## K3BiO4 (P-1)
DD-RSH-CAM results
calculated widest gap in the density of states around EF: 5.026 eV
calculated highest occupied to lowest unoccupied eigenvalue gap: 5.026 eV

## ordered Ga0.4Al0.6P0.5Sb0.5 (P1), neutral vacant Sb site (Va_Sb) (site 3 of 5), 40-atom cell
r2SCAN50 results
remark: doubtful: the run may have ended in a false, metastable or unconverged electronic or spin state
calculated widest gap in the density of states around EF: 0.753 eV
calculated highest occupied to lowest unoccupied eigenvalue gap: 0.000 eV
cell spin magnetic moment: 0.500 μ_B
largest atomic spin magnetic moment: 0.082 μ_B